Simulation summary

[r²SCAN+rVV10] single iron adatom at the B-type step edge, with its triangular microfacet, on titanium (0001) (remark: this method missed its lab check on metal adatoms; the adatom is metastable, as it's lower once it enters or rearranges the surface; functionals disagree on its spin): adsorption energy at the step's foot, from the free atom (negative if bound) = -4.574 eV